DFT results

CuGaAl (No. 216), neutral Cu vacancy, simulation box of 24 atoms; DFT-PBEsol; density of states within about 0.4 eV of the Fermi level 0.312 states/eV per atom
Ti2HfCN2 (No. 164), substitutional Mo impurity at the Ti site, 1 out of 8; DFT-PBEsol; density of states within about 0.4 eV of the Fermi level 0.308 states/eV per atom